Crystal, Symmetry, System, Functional, Mean distance to the nearest neighbour [Å], Mean distance from the Sn site to its 8 nearest neighbours [Å]
Mn₂Co₄SnSb, R3̄m, fixed Mn₂Co₄GeSb cell, DFT (LDA), 2.470, 2.495